compound & space group & case & theory & remark & result & experiment \\
\hline
Li4SrAs2 & R-3m & - & DFT (r2SCAN) & - & directional harmonic mean hole mass ⟨1/m$_h$*⟩⁻¹ 0.389 m0 & - \\
SnPbSb2O4Cl2 & Amm2 & - & DFT (PBEsol) & - & directional harmonic mean hole mass ⟨1/m$_h$*⟩⁻¹ 1.039 m0; VRH shear modulus G 27.22 GPa; Young's modulus (Voigt–Reuss–Hill average) 70.54 GPa; Γ-point frequency of the computational cell's topmost phonon branch 554.0 cm-1; Poisson's ratio from the Hill-averaged bulk and shear moduli 0.296; aggregate compressional wave velocity V$_P$ 3.803 km/s & - \\
Cs3K3H4F2 & C2 & - & DFT (r2SCAN) & doubtful & directional harmonic mean hole mass ⟨1/m$_h$*⟩⁻¹ 1.393 m0 & - \\
CaB$_2$C$_2$ & I4/mcm, no. 140 & - & DFT (r2SCAN) & - & directional harmonic mean hole mass ⟨1/m$_h$*⟩⁻¹ 0.514 m0; VRH shear modulus G 102.6 GPa; Young's modulus (Voigt–Reuss–Hill average) 248.2 GPa; elastic stiffness coefficient c$_{11}$ 439.6 GPa; elastic stiffness coefficient c$_{12}$ 227.1 GPa; elastic stiffness coefficient c$_{13}$ 17.41 GPa & - \\
ordered Sn$_{0.5}$Ge$_{0.5}$HfBr$_6$ & C2/m, no. 12 & - & rev-vdW-DF2 & doubtful & directional harmonic mean hole mass ⟨1/m$_h$*⟩⁻¹ 0.508 m0 & - \\
Fr$_6$H$_2$BrF$_3$ & Cm, no. 8 & - & hybrid DFT (HSE06) & doubtful & directional harmonic mean hole mass ⟨1/m$_h$*⟩⁻¹ 8.117 m0 & - \\
Al3PAs2 & C2 & - & DFT (LDA) & - & directional harmonic mean hole mass ⟨1/m$_h$*⟩⁻¹ 0.263 m0 & - \\
Mg$_3$Se$_2$S & Pm, no. 6 & - & DFT (PBEsol) & doubtful & directional harmonic mean hole mass ⟨1/m$_h$*⟩⁻¹ 0.610 m0 & - \\
MgAsTe2Br & C2/m & - & DFT (r2SCAN) & - & directional harmonic mean hole mass ⟨1/m$_h$*⟩⁻¹ 0.420 m0 & - \\
Cu$_2$SiSe$_2$S & Cmc2$_1$, no. 36 & - & DFT (PBEsol) & - & directional harmonic mean hole mass ⟨1/m$_h$*⟩⁻¹ 0.618 m0; alloy formation enthalpy from the Cmc21 parent compounds Cu$_2$SiS$_3$ and Cu$_2$SiSe$_3$ 10.79 meV/atom & - \\
CuI & P-3m1 & sheet, 2 layers & SCAN & - & directional harmonic mean hole mass ⟨1/m$_h$*⟩⁻¹ 0.571 m0 & - \\
BeCu$_2$SnS$_4$ & C2, no. 5 & - & DFT (r2SCAN) & - & directional harmonic mean hole mass ⟨1/m$_h$*⟩⁻¹ 0.603 m0; median optical transition energy 5.005 eV & - \\
ordered Al$_{0.25}$In$_{0.75}$Br$_3$ & C2, no. 5 & - & rev-vdW-DF2 & - & directional harmonic mean hole mass ⟨1/m$_h$*⟩⁻¹ 1.575 m0; alloy formation enthalpy from the C2/m parent compounds InBr$_3$ and AlBr$_3$ 4.335 meV/atom & - \\
Li4Y3LuPt4Ge4 & P-43m & - & vdW-DF2 & - & directional harmonic mean hole mass ⟨1/m$_h$*⟩⁻¹ 0.214 m0 & - \\
monoclinic Sn2SeSO10 & C2, No. 5 & - & hybrid DFT (HSE06) & doubtful & directional harmonic mean hole mass ⟨1/m$_h$*⟩⁻¹ 4.946 m0 & - \\
Br$_4$I$_3$Cl & Imm2, no. 44 & - & r2SCAN+D3(BJ) & - & directional harmonic mean hole mass ⟨1/m$_h$*⟩⁻¹ 1.333 m0; VRH shear modulus G 4.97 GPa; Young's modulus (Voigt–Reuss–Hill average) 12.86 GPa; alloy formation enthalpy from the Cmcm parent compounds BrCl and BrI -9.815 meV/atom; Poisson's ratio from the Hill-averaged bulk and shear moduli 0.293 & - \\
Ge$_4$BiSb$_3$S$_4$Te$_6$ & Cm, no. 8 & - & rev-vdW-DF2 & - & directional harmonic mean hole mass ⟨1/m$_h$*⟩⁻¹ 0.455 m0; alloy formation enthalpy from the R3m parent compounds Ge$_2$Bi$_2$S$_2$Te$_3$ and Ge$_2$Sb$_2$S$_2$Te$_3$ 3.131 meV/atom & - \\
K$_2$SCl$_4$Br$_2$ & I4/m, no. 87 & - & DFT (r2SCAN) & - & directional harmonic mean hole mass ⟨1/m$_h$*⟩⁻¹ 1.484 m0 & - \\
NbCoGe & F-43m & - & DFT (r2SCAN) & doubtful & directional harmonic mean hole mass ⟨1/m$_h$*⟩⁻¹ 0.586 m0 & - \\
WMo$_2$S$_5$Te & Cm, no. 8 & - & MGGAC & - & directional harmonic mean hole mass ⟨1/m$_h$*⟩⁻¹ 0.844 m0 & - \\
ordered CsAu$_2$As$_{0.5}$P$_{0.5}$ & Amm2, no. 38 & - & DFT (PBEsol) & doubtful & directional harmonic mean hole mass ⟨1/m$_h$*⟩⁻¹ 0.584 m0 & - \\
ScAlInGaO6 & R3 & - & DFT (PBEsol) & doubtful & directional harmonic mean hole mass ⟨1/m$_h$*⟩⁻¹ 2.021 m0 & - \\
CsSnF$_3$ & Pnma, no. 62 & - & DFT (LDA) & doubtful: this method may have relaxed the cell to another structure than the given one & directional harmonic mean hole mass ⟨1/m$_h$*⟩⁻¹ 1.733 m0 & - \\
Cs$_2$AgAuCl$_6$ & I4/mmm, no. 139 & - & DFT (PBEsol) & - & directional harmonic mean hole mass ⟨1/m$_h$*⟩⁻¹ 0.292 m0; VRH shear modulus G 9.31 GPa; Young's modulus (Voigt–Reuss–Hill average) 24.02 GPa; elastic stiffness coefficient c$_{11}$ 37.18 GPa; elastic stiffness coefficient c$_{12}$ 20.61 GPa; elastic stiffness coefficient c$_{13}$ 6.80 GPa & - \\
ordered GeS$_{0.25}$Se$_{0.75}$ & Cmc2$_1$, no. 36 & - & HLE16 & - & directional harmonic mean hole mass ⟨1/m$_h$*⟩⁻¹ 0.523 m0 & - \\
ordered Mg$_{0.5}$Zn$_{0.5}$Sc$_2$Se$_4$ & F-43m, no. 216 & - & DFT (PBEsol) & - & directional harmonic mean hole mass ⟨1/m$_h$*⟩⁻¹ 0.333 m0; VRH shear modulus G 22.09 GPa; Young's modulus (Voigt–Reuss–Hill average) 59.51 GPa; Γ-point frequency of the computational cell's topmost phonon branch 300.4 cm-1; alloy formation enthalpy from the Fd-3m parent compounds MgSc$_2$Se$_4$ and ZnSc$_2$Se$_4$ 2.332 meV/atom; Poisson's ratio from the Hill-averaged bulk and shear moduli 0.347 & - \\
ordered Cd$_{0.6}$Zn$_{0.4}$Te$_{0.6}$Se$_{0.4}$ & Cm, no. 8 & - & WC & - & directional harmonic mean hole mass ⟨1/m$_h$*⟩⁻¹ 0.156 m0; alloy formation enthalpy from the Cm parent compounds Cd$_3$Zn$_2$Se$_5$ and Cd$_3$Zn$_2$Te$_5$ 11.04 meV/atom & - \\
ZnHfO$_3$ & R-3, no. 148 & - & DFT (LDA) & doubtful & directional harmonic mean hole mass ⟨1/m$_h$*⟩⁻¹ 1.592 m0 & - \\
InTe & R-3m, no. 166 & two-dimensional (2D) nanosheet, 1 monolayer & optB86b-vdW & - & directional harmonic mean hole mass ⟨1/m$_h$*⟩⁻¹ 3.006 m0 & - \\
trigonal RbK2Nb3O9 & P3m1, No. 156 & - & DFT (LDA) & - & directional harmonic mean hole mass ⟨1/m$_h$*⟩⁻¹ 1.674 m0 & - \\
ZrO2 & Pbcn & - & hybrid DFT (HSE06) & - & directional harmonic mean hole mass ⟨1/m$_h$*⟩⁻¹ 2.140 m0; VRH shear modulus G 72.81 GPa; Young's modulus (Voigt–Reuss–Hill average) 190.7 GPa; Poisson's ratio from the Hill-averaged bulk and shear moduli 0.310; aggregate compressional wave velocity V$_P$ 6.925 km/s; polycrystalline shear wave velocity 3.636 km/s & ZrO2 (monoclinic, P21/c): shear modulus = 97 GPa (polycrystal, extrapolated to zero porosity); ZrO2 (phase not stated): Young's modulus = 200 GPa (structural ceramic), Poisson's ratio = 0.31 (298 K), longitudinal speed of sound = 7020 m/s (ceramic, sample density 5.70 g/cm3), transverse speed of sound = 3660 m/s (ceramic, sample density 5.70 g/cm3) \\
Ba$_2$SrS$_3$ & Immm, no. 71 & - & r2SCAN+D4 & - & directional harmonic mean hole mass ⟨1/m$_h$*⟩⁻¹ 0.607 m0 & - \\